Calculated properties

C16H15FN4O [P-1, #2] was studied in HSE06, where its calculated smallest direct gap equals 3.53 eV and its calculated energy gap including spin-orbit interaction equals 3.48 eV.